| Compound | Space group | System | Theory | Remark | Result |
|---|---|---|---|---|---|
| Ga<sub>4</sub>In<sub>2</sub>PSb<sub>5</sub> | P3m1, No. 156 | biaxially strained by -1.2% in the (11-20) plane | DFT-PBEsol | - | softest optical mode frequency at q = 0 (negative if unstable) 23.87 cm^-1 |
| RuPtO<sub>4</sub> | Cmmm, No. 65 | biaxially strained by -1.2% in the (001) plane | HISS | - | cell volume per atom 10.2 Å³ per atom |
| Sr<sub>2</sub>Ca<sub>2</sub>Sb<sub>2</sub>S | I4/mmm, No. 139 | - | PET-OMat-S (machine-learned potential) | - | arithmetic mean of the Voigt and Reuss shear moduli 24.43 GPa; modulus of elasticity (Hill average) 60.02 GPa; elastic tensor component C<sub>11</sub> 91.37 GPa; elastic tensor component C<sub>12</sub> 4.98 GPa; elastic tensor component C<sub>13</sub> 13.23 GPa; elastic tensor component C<sub>33</sub> 85.67 GPa |
| AgLi<sub>4</sub>NBr<sub>2</sub> | R-3m, No. 166 | - | PBE0-1/3 | - | calculated band-gap energy 2.86 eV |
| YPdAgGe2 | I-4m2 | - | hybrid DFT (HSE06) | - | elastic tensor component C<sub>33</sub> 172.5 GPa; elastic tensor component C<sub>44</sub> 46.45 GPa; Poisson's ratio (Hill) 0.325; longitudinal sound velocity v<sub>l</sub> (polycrystalline) 4.576 km/s; shear sound speed (polycrystalline) 2.328 km/s; Debye temperature from elastic constants 292.1 K |
| MnFeZn<sub>4</sub> | P4/mmm, No. 123 | uniaxially strained by +1.6% along [100] | DFT (r2SCAN) | - | cell volume per atom 13.7 Å³ per atom |
| CsLaS<sub>2</sub> | R3m, No. 160 | - | WC | - | cell volume per atom 31.7 Å³ per atom |
| CoSn<sub>2</sub>I<sub>6</sub> | C2/m, No. 12 | - | DFT-PBEsol | doubtful: it includes the strain energy of another functional's geometry | E<sub>f</sub> -0.50 eV per atom |